- rock-salt indium monotelluride: r2SCAN, from the optical spectrum Drude plasma frequency 6.64 eV
- tetragonal Cu$_2$LiTe$_4$Zn (I-42m, no. 121): r2SCAN+rVV10, from the optical spectrum Drude plasma frequency 3.66 eV
- YMnTe4 (P4/nmm): r2SCAN+rVV10, from the optical spectrum Drude plasma frequency 4.88 eV
- cubic CrTc$_2$Ti (Fm-3m, no. 225): r2SCAN, from the optical spectrum Drude plasma frequency 3.03 eV